Computed values

Crystal & Symmetry & Case & Method & Remark & Result \\
\hline
W$_2$TiGeSi$_5$ & I4mm & +3% biaxial strain in (001), no Poisson relaxation & PET-MAD-S 1.6 (machine-learned potential) & - & E$_{strain}$ 29.87 meV atom⁻¹; ⟨σ$_∥$⟩ (tension positive) 10.79 GPa \\
ordered Hf$_{0.25}$Zr$_{0.75}$N & P4/mmm & +2.4% biaxial strain in (001), no Poisson relaxation & PET-MAD-S 1.6 (machine-learned potential) & - & E$_{strain}$ 22.22 meV atom⁻¹; ⟨σ$_∥$⟩ (tension positive) 11.57 GPa \\
19H-SiC & P3m1 & +1.5% biaxial strain in the (0001) plane & Tersoff (force field) & - & E$_{strain}$ 8.346 meV atom⁻¹; ⟨σ$_∥$⟩ (tension positive) 8.375 GPa \\
BiVC$_2$ & P6$_3$mc & +2.4% biaxial strain in (0001), no Poisson relaxation & SevenNet-0+D3(BJ) (machine-learned potential) & doubtful: it relaxed to a cell whose proportions differ from the given one's by over 8% & E$_{strain}$ 12.18 meV atom⁻¹; ⟨σ$_∥$⟩ (tension positive) 5.429 GPa \\
ordered Ga$_{0.5}$Al$_{0.5}$N & P3m1 & -1.5% biaxial strain in (0001), no Poisson relaxation & PET-OMat-S (machine-learned potential) & - & E$_{strain}$ 7.549 meV atom⁻¹; ⟨σ$_∥$⟩ (tension positive) -7.467 GPa \\
shandite Ni$_3$Sn$_2$S$_2$ & - & -1% isotropic strain within the (10-10) plane & PET-OMat-S (machine-learned potential) & - & E$_{strain}$ 1.351 meV atom⁻¹; ⟨σ$_∥$⟩ (tension positive) -1.329 GPa \\
CuAu-I-type GaSb$_{0.5}$As$_{0.5}$ & - & +1% biaxial strain in (001), no Poisson relaxation & RPBE+SOC & - & E$_{strain}$ 1.803 meV atom⁻¹; ⟨σ$_∥$⟩ (tension positive) 1.021 GPa \\
Ca$_2$TiSiO$_6$ & Fm-3m & +3% isotropic strain within the (001) plane & rigid-ion Morse (force field) & - & E$_{strain}$ 13.39 meV atom⁻¹; ⟨σ$_∥$⟩ (tension positive) 6.530 GPa \\
ScZnInO$_4$ & R3m & +1.5% shear deformation between [0001] and [11-20] & MACE-MPA-0 (machine-learned potential) & - & E$_{strain}$ 0.445 meV atom⁻¹; shear component of the stress tensor 0.726 GPa \\
ordered Hf$_{0.75}$Zr$_{0.25}$S$_2$ & C2/m & +3% isotropic strain within the (100) plane & PBE+D3(BJ) & doubtful & E$_{strain}$ 18.82 meV atom⁻¹ \\
CoNi$_3$Al$_4$ & Im-3m & -1% isotropic strain within the (001) plane & SevenNet-0 (machine-learned potential) & - & E$_{strain}$ 0.690 meV atom⁻¹; ⟨σ$_∥$⟩ (tension positive) -0.915 GPa \\
Na$_3$AgS$_2$ & Ibam & +1% biaxial strain in (001), no Poisson relaxation & SevenNet-l3i5 (machine-learned potential) & - & E$_{strain}$ 0.921 meV atom⁻¹; ⟨σ$_∥$⟩ (tension positive) 0.608 GPa \\
HfTiNb2N4 & P2/m & +1% uniaxial strain along [001] & PET-OMat-S (machine-learned potential) & - & E$_{strain}$ 0.789 meV atom⁻¹; tension-positive uniaxial stress 2.371 GPa \\
SnSi2Ge3 & Imm2 & -1% uniaxial strain along [010] & GFN1-xTB (tight binding) & - & E$_{strain}$ 0.741 meV atom⁻¹; tension-positive uniaxial stress -0.970 GPa \\
CsCl-type cesium iodide & - & -3.6% biaxial strain in (110), no Poisson relaxation & PBE & - & E$_{strain}$ 11.34 meV atom⁻¹; ⟨σ$_∥$⟩ (tension positive) -1.091 GPa \\
Ca$_2$AgSn & Amm2 & +2.4% isotropic strain within the (100) plane & revPBE & - & E$_{strain}$ 6.158 meV atom⁻¹; ⟨σ$_∥$⟩ (tension positive) 1.417 GPa \\
anatase (titania) & - & -2% isotropic strain within the (110) plane & PET-OMat-S (machine-learned potential) & - & E$_{strain}$ 6.173 meV atom⁻¹; ⟨σ$_∥$⟩ (tension positive) -4.268 GPa \\
MnFePd$_3$Ni$_3$ & P-4m2 & -2% isotropic strain within the (001) plane & PET-OMat-S (machine-learned potential) & - & E$_{strain}$ 7.506 meV atom⁻¹; ⟨σ$_∥$⟩ (tension positive) -4.841 GPa \\
ordered Sc$_{0.5}$In$_{0.5}$N & R-3m & -2.4% isotropic strain within the (0001) plane & PET-OMat-S (machine-learned potential) & - & E$_{strain}$ 18.21 meV atom⁻¹; ⟨σ$_∥$⟩ (tension positive) -10.27 GPa \\
Ba$_2$Zn$_3$As$_2$O$_2$ & I4/mmm & +1.5% isotropic strain within the (100) plane & PBEsol & - & E$_{strain}$ 2.588 meV atom⁻¹; ⟨σ$_∥$⟩ (tension positive) 1.705 GPa \\
Fe2Co3Ni2 & I4mm & +2.4% uniaxial strain along [110] & MEAM (force field) & - & E$_{strain}$ 2.699 meV atom⁻¹; tension-positive uniaxial stress 3.273 GPa \\
baddeleyite-type TaNO & - & -2.4% [001] uniaxial strain & PBE & - & E$_{strain}$ 7.987 meV atom⁻¹; tension-positive uniaxial stress -9.656 GPa \\
Ga$_4$SbP$_3$As$_2$ & Cm & -2% isotropic strain within the (001) plane & SevenNet-0 (machine-learned potential) & doubtful: it relaxed to a cell whose proportions differ from the given one's by over 8% & E$_{strain}$ 4.803 meV atom⁻¹; ⟨σ$_∥$⟩ (tension positive) -1.642 GPa \\
GaAlNAs & P3m1 & +3% [1-100] uniaxial strain & PET-OMat-S (machine-learned potential) & - & E$_{strain}$ 4.488 meV atom⁻¹; tension-positive uniaxial stress 2.585 GPa \\
MoSeTe & - & free-standing 2D crystal, ε$_{xx}$ = +3%, other strain components zero, x ∥ shortest lattice vector & PET-OMAD-S (machine-learned potential) & - & E$_{strain}$ 8.718 meV atom⁻¹; σ$_{2D}$ (uniaxial, tensile positive) 2.777 N/m \\
Cu$_2$PdSn & P2$_1$/m & -0.5% isotropic strain within the (001) plane & PET-OMAD-S (machine-learned potential) & - & E$_{strain}$ 0.324 meV atom⁻¹; ⟨σ$_∥$⟩ (tension positive) -0.703 GPa \\
BaCaZr2O6 & Imm2 & -2.25% uniaxial strain along [100] & PET-OMat-S (machine-learned potential) & - & E$_{strain}$ 4.784 meV atom⁻¹; tension-positive uniaxial stress -4.765 GPa \\
MgCdZn$_2$O$_4$ & P3m1 & +2.25% biaxial strain in (11-20), no Poisson relaxation & PBE & - & E$_{strain}$ 9.105 meV atom⁻¹; ⟨σ$_∥$⟩ (tension positive) 5.295 GPa \\
2H-gallium(II) sulfide & - & -0.75% isotropic strain within the (0001) plane & MACE-MPA-0+D3(BJ) (machine-learned potential) & - & E$_{strain}$ 1.165 meV atom⁻¹; ⟨σ$_∥$⟩ (tension positive) -1.155 GPa \\
ordered Si$_{0.5}$Ge$_{0.5}$ & Imm2 & -1% isotropic strain within the (001) plane & PBE & - & E$_{strain}$ 2.534 meV atom⁻¹; ⟨σ$_∥$⟩ (tension positive) -1.851 GPa \\
Cu2WS4 & P-42m & -3% biaxial strain in the (001) plane & PET-OMAD-S+D3(BJ) (machine-learned potential) & - & E$_{strain}$ 16.74 meV atom⁻¹; ⟨σ$_∥$⟩ (tension positive) -4.738 GPa \\
ordered GaP$_{0.4}$As$_{0.6}$ & Imm2 & [010] axis strained by +2%, remaining dimensions unchanged & PET-OMAD-S (machine-learned potential) & - & E$_{strain}$ 3.427 meV atom⁻¹; tension-positive uniaxial stress 2.512 GPa \\